{"formula": "AlGaAs2", "sg": "Cc", "xc": "GFN1-xTB (tight binding)", "configurational energy (P3m1 ordering taken as zero) [meV/atom]": -3.283}